First-principles data

We ran r2SCAN on Au$_2$As$_3$ (C2/m) and found that its mean interatomic distance between arsenic and its 3 nearest neighbouring atoms is 2.451 Å.